{"formula": "Rb2LiAlH6", "sg": "Fm-3m", "xc": "MACE-MPA-0 (machine-learned potential)", "bulk modulus [GPa]": 31}
{"formula": "tetragonal NiCuLaGe₂", "sg": "I-4m2", "xc": "MACE-MPA-0 (machine-learned potential)", "bulk modulus [GPa]": 94}
{"formula": "Te2O2SeS", "sg": "Pm", "xc": "rev-vdW-DF2", "remark": "doubtful: it relaxed to a cell whose proportions differ from the given one's by over 8%", "bulk modulus [GPa]": 32}
{"formula": "ZnPtF6", "sg": "P-31c", "xc": "PBEsol", "bulk modulus [GPa]": 47}
{"formula": "hexagonal InAuNb", "sg": "P6₃/mmc", "case": "at the lattice parameters of NbAuAl", "xc": "PET-MAD-S 1.6 (machine-learned potential)", "bulk modulus [GPa]": 220}
{"formula": "hexagonal TaLiO₂", "sg": "P6₃/mmc", "xc": "SevenNet-0+D3(BJ) (machine-learned potential)", "bulk modulus [GPa]": 181}
{"formula": "orthorhombic SnMg₂Rb₄Si", "sg": "Amm2", "case": "at the lattice parameters of Cs₄Mg₂SnSi", "xc": "PBEsol", "bulk modulus [GPa]": 9}
{"formula": "tetragonal CuAg₇", "sg": "I4/mmm", "xc": "PBEsol", "bulk modulus [GPa]": 123}